DFT results

[DFT-r2SCAN] InPd4Mn in P21/m, #11: volume per atom = 15.7 Å³ per atom
[HSE06+D3] Ga2Cu2Ca2Ba2O6SeS in P21/m, #11: volume per atom = 14.8 Å³ per atom
[r²SCAN+rVV10] BeCu2SiO4 in I-42m, #121: volume per atom = 9.5 Å³ per atom
[DFT-r2SCAN] Ga5Fe28Te8 in P4/m, #83: volume per atom = 17.9 Å³ per atom